Computed values

Calculations on KBaBi [#189] with N12 yield a cell volume per atom of 43.0 Å³/atom.
With SevenNet-l3i5 (machine-learned potential), we obtain for Zr2NiGeSi [#12] (biaxial ε_∥ = -2.4%, (001) plane) a cell volume per atom of 16.2 Å³/atom.
With r2SCAN+rVV10, we obtain for La3In2Ga [#164] (biaxial ε_∥ = -0.8%, (11-20) plane) a cell volume per atom of 28.8 Å³/atom.
With rVV10, we obtain for WMo2Te6 [#12] (biaxial ε_∥ = -1.2%, (001) plane) a cell volume per atom of 26.2 Å³/atom.
Calculations on Ag2ZnGeSe3Te [#38] with PET-OMAD-S (machine-learned potential) yield a cell volume per atom of 25.6 Å³/atom.
Calculations on Ni2CuAl6 [#71] with DFT (r2SCAN) yield a cell volume per atom of 15.2 Å³/atom.
Calculations on Ni3AgSn2Sb [#8] with DFT (PBEsol) yield a cell volume per atom of 16.9 Å³/atom.
With DFT (PBEsol), we obtain for CaIn2SrCl6 [#146] a cell volume per atom of 30.9 Å³/atom.
Calculations on Ca2BiI [P4/mmm] (P2/m order with 67% unlike pairs) with DFT (PBEsol) yield a cell volume per atom of 32.9 Å³/atom.
With GFN1-xTB (tight binding), we obtain for In5CN4 [#87] (biaxial ε_∥ = +0.75%, (110) plane) a cell volume per atom of 14.6 Å³/atom.
With DFT (PBEsol), we obtain for Cu3BiTe4 [#215] a cell volume per atom of 27.9 Å³/atom.
With DFT (r2SCAN), we obtain for InB4P4Sb [Imm2] a cell volume per atom of 15.2 Å³/atom.